Relaxed structures from a DFT study of interstitial H at the (101) twin boundary in monoclinic HfO2

They can include metastable forms and reference structures, such as a clean host or a free molecule. Learned potentials proposed many of the starting structures, and made any amorphous part.

A periodic cell (80 Hf and 160 O atoms), relaxed in r2SCAN:
240
Lattice="5.1817 7.9432 0 -5.1817 7.9432 0 0 0 33.8204" pbc="T T T"
O -3.789 5.978 0.212
O 1.393 5.978 0.212
Hf -2.666 7.944 0.151
Hf 2.516 7.944 0.152
O -0.994 9.121 0.329
O 4.188 9.121 0.329
O -1.55 6.866 1.522
O 3.632 6.866 1.523
O 1.292 3.804 1.59
O 1.292 11.747 1.59
Hf -0.144 5.424 1.654
Hf -0.144 13.367 1.654
Hf 0.244 1.979 1.766
O -1.327 3.678 1.845
Hf 0.244 9.923 1.766
O -1.327 11.621 1.845
O -3.568 8.391 1.932
O 1.613 8.391 1.932
O 1.321 5.848 3.179
O -0.95 8.932 3.153
O 4.232 8.932 3.153
O 1.321 13.791 3.179
Hf -2.32 7.445 3.383
Hf 2.862 7.445 3.383
Hf 2.43 4.016 3.474
Hf 2.43 11.959 3.474
O 1.013 2.558 3.705
O -1.205 5.632 3.679
O 1.013 10.501 3.705
O -1.205 13.575 3.678
O -1.601 2.991 4.827
O -1.602 10.933 4.827
O -3.813 7.887 4.855
O 1.369 7.886 4.855
Hf -0.17 1.56 5.048
Hf -0.17 9.504 5.048
Hf 0.267 6.064 5.16
Hf 0.268 14.007 5.159
O -1.287 7.678 5.347
O 3.895 7.679 5.347
O 1.738 4.674 5.382
O 1.738 12.617 5.381
O -0.846 4.996 6.518
O -3.868 9.94 6.543
O 1.314 9.94 6.542
O -0.846 12.938 6.517
Hf -2.317 3.608 6.739
Hf -2.319 11.55 6.739
Hf -2.761 8.117 6.842
Hf 2.42 8.118 6.842
O -1.208 9.728 7.031
O 3.974 9.729 7.031
O -4.244 6.743 7.074
O 0.938 6.744 7.075
O 1.383 4.048 8.224
O -1.654 7.032 8.19
O 3.527 7.032 8.189
O 1.383 11.991 8.222
Hf -0.169 5.656 8.427
Hf -0.171 13.598 8.423
Hf 0.271 2.221 8.522
Hf 0.271 10.165 8.52
O -1.28 3.829 8.721
O -1.282 11.77 8.722
O -3.423 8.792 8.756
O 1.759 8.793 8.756
O -3.871 6.093 9.909
O 1.31 6.092 9.915
O -0.832 9.074 9.871
O 4.351 9.073 9.872
Hf -2.318 7.705 10.104
Hf 2.863 7.704 10.104
Hf -2.76 4.266 10.205
Hf 2.42 4.269 10.207
O 0.942 2.888 10.432
O -1.212 5.881 10.405
O 0.938 10.833 10.43
O -1.211 13.822 10.399
O -1.638 3.192 11.556
O -3.792 8.146 11.593
O 1.385 8.142 11.592
O -1.652 11.134 11.563
Hf -0.159 1.807 11.79
Hf -0.171 9.759 11.787
Hf 0.269 6.319 11.898
Hf 0.28 14.257 11.88
O 1.715 4.903 12.122
O -1.272 7.933 12.096
O 3.91 7.931 12.089
O 1.728 12.843 12.112
O -0.879 13.225 13.222
O 1.315 2.237 13.287
O -0.883 5.288 13.255
O 1.3 10.184 13.262
Hf -2.311 3.855 13.466
Hf -2.337 11.809 13.477
Hf -2.756 8.373 13.578
Hf 2.415 8.381 13.559
O -1.213 2.038 13.761
O -4.148 6.904 13.773
O 1.022 6.92 13.792
O -1.227 9.983 13.778
O -1.507 7.434 15.003
O 3.62 7.375 14.959
O 1.4 12.16 15.011
O 1.424 4.237 15.085
Hf -0.153 13.857 15.136
Hf -0.119 5.899 15.191
Hf 0.237 2.451 15.305
Hf 0.245 10.398 15.287
O -1.235 4.079 15.435
O -1.2 12.048 15.374
O -3.576 8.894 15.463
O 1.678 8.997 15.453
O -3.853 6.366 16.573
O 1.112 6.712 16.612
O 4.12 9.562 16.648
O -1.279 9.838 16.72
Hf -2.381 7.913 16.814
Hf 2.818 7.897 16.794
Hf -2.717 4.39 16.943
O -1.268 5.993 17.144
Hf -2.428 11.894 17.061
O -1.221 13.931 17.1
O 1.105 2.813 17.234
O 1.047 10.84 17.203
O 1.715 5.073 18.436
O -1.179 8.108 18.524
Hf -0.254 2.052 18.615
O -1.617 3.542 18.631
Hf 0.273 6.492 18.564
O 3.942 8.098 18.577
O -3.748 8.158 18.646
O 1.529 12.981 18.604
Hf 0.196 14.448 18.598
O 1.417 8.239 18.739
Hf -0.114 9.925 18.671
O -1.502 11.448 18.825
O 1.017 2.991 20.024
O -1.208 6.033 20.076
O 1.089 10.859 20.075
O -1.2 13.991 20.109
Hf -2.741 4.421 20.305
Hf 2.428 4.434 20.292
Hf -2.325 7.871 20.374
Hf 2.845 7.892 20.407
O 1.322 6.264 20.592
O -0.93 9.368 20.61
O 4.204 9.431 20.59
O -3.841 6.298 20.663
O -3.49 8.904 21.716
O -1.247 4.02 21.772
O 1.675 8.876 21.761
O -1.258 11.956 21.768
Hf 0.269 2.392 21.934
Hf 0.267 10.326 21.961
Hf -0.155 5.836 22.071
Hf -0.148 13.777 22.081
O 1.397 4.202 22.25
O -1.599 7.253 22.276
O 3.588 7.26 22.29
O 1.398 12.14 22.258
O -4.207 6.882 23.447
O 0.982 6.866 23.439
O -1.206 1.955 23.45
O -1.21 9.897 23.457
Hf -2.755 8.285 23.645
Hf 2.425 8.282 23.663
Hf -2.31 3.77 23.759
Hf -2.314 11.715 23.754
O 1.318 2.151 23.939
O -0.847 5.166 23.983
O 1.317 10.097 23.955
O -0.842 13.103 23.99
O 1.745 4.831 25.109
O -1.276 7.836 25.13
O 3.909 7.836 25.138
O 1.749 12.778 25.11
Hf 0.278 6.224 25.343
Hf 0.28 14.17 25.347
Hf -0.159 1.717 25.43
Hf -0.166 9.661 25.436
O 1.388 8.047 25.642
O -3.792 8.054 25.643
O -1.636 3.102 25.668
O -1.64 11.045 25.669
O 0.951 2.786 26.791
O -1.206 5.786 26.828
O 0.952 10.729 26.793
O -1.205 13.728 26.83
Hf 2.423 4.169 27.022
Hf 2.424 12.112 27.021
Hf -2.313 7.606 27.121
Hf 2.87 7.606 27.125
O -3.863 5.99 27.322
O 1.318 5.989 27.321
O -0.847 8.997 27.341
O 4.334 8.999 27.341
O -1.283 3.727 28.514
O -3.446 8.657 28.484
O 1.736 8.657 28.485
O -1.283 11.669 28.514
Hf 0.271 2.109 28.704
Hf 0.272 10.053 28.705
Hf -0.167 5.551 28.814
Hf -0.168 13.493 28.815
O 1.372 3.93 29.01
O -1.594 6.984 29.034
O 3.589 6.984 29.035
O 1.372 11.874 29.01
O -4.163 6.537 30.16
O 1.019 6.537 30.16
O -1.202 9.617 30.183
O 3.979 9.618 30.183
Hf -2.75 7.998 30.39
Hf 2.432 7.998 30.392
Hf -2.318 11.428 30.481
Hf 2.865 11.428 30.481
O -0.95 4.974 30.709
O -3.859 9.828 30.686
O 1.323 9.829 30.687
O -0.95 12.917 30.709
O 1.613 4.423 31.933
O 1.613 12.366 31.933
O -1.325 7.656 32.015
O 3.857 7.657 32.015
Hf 0.245 5.956 32.099
Hf 0.245 13.899 32.099
Hf -0.142 1.458 32.21
Hf -0.143 9.401 32.21
O -1.548 2.9 32.342
O -3.888 7.779 32.276
O 1.294 7.78 32.276
O -1.549 10.843 32.342
O -0.995 5.152 33.534
O -0.995 13.095 33.534
Hf 2.515 3.974 33.714
O -3.789 9.951 33.653
O 1.393 9.951 33.653
Hf 2.515 11.917 33.714
